## HfTiAuCu (P4mm), (110) surface, 9.3 Å film
PBEsol results
density of states within about 0.2 eV of the Fermi level: 0.735 states/eV per atom

## (10-10)-oriented C14 Laves phase Cd2Yb surface, t_film = 15.4 Å
r2SCAN results
remark: doubtful
density of states within about 0.2 eV of the Fermi level: 1.740 states/eV per atom

## (1 0 0)-oriented PtTe5 surface (P2/m), t_film = 10.2 Å
PBEsol results
density of states within about 0.2 eV of the Fermi level: 0.616 states/eV per atom

## (11-20)-oriented Al2GaNi4Y surface (R-3m), t_film = 8.0 Å
PBEsol results
density of states within about 0.2 eV of the Fermi level: 0.609 states/eV per atom

## MgPd5Ag4 (P4/mmm), (110) surface, 8.9 Å film
HSE06 results
density of states within about 0.2 eV of the Fermi level: 0.192 states/eV per atom

## (1 0 1)-oriented scheelite VSmO4 surface, t_film = 9.3 Å
PBEsol results
density of states within about 0.2 eV of the Fermi level: 1.152 states/eV per atom
spin polarisation near the Fermi level: 100 %
largest spin moment on one atom: 4.929 μB

## Pt3CuAl6 (P3m1), (11-20) surface, 6.3 Å film
HSE03 results
remark: doubtful
density of states within about 0.2 eV of the Fermi level: 0.352 states/eV per atom

## Ta2W2C3Si (C2/m), (010) surface, 4.6 Å film
HSE06 results
density of states within about 0.2 eV of the Fermi level: 0.285 states/eV per atom

## (0 0 1)-oriented Sc2N surface (I41/amd), t_film = 4.7 Å
LDA results
density of states within about 0.2 eV of the Fermi level: 1.027 states/eV per atom

## (1 1 0)-oriented AlNiRuMg surface (F-43m), t_film = 16.8 Å
PBEsol results
remark: doubtful
density of states within about 0.2 eV of the Fermi level: 0.620 states/eV per atom

## (1 1 0)-oriented AgRuZrSc surface (P4mm), t_film = 9.0 Å
LDA results
density of states within about 0.2 eV of the Fermi level: 0.736 states/eV per atom

## WAg (Cmme)
OFR2 results
density of states within about 0.2 eV of the Fermi level: 0.495 states/eV per atom
mean Fermi velocity: 5.581 10⁵ m/s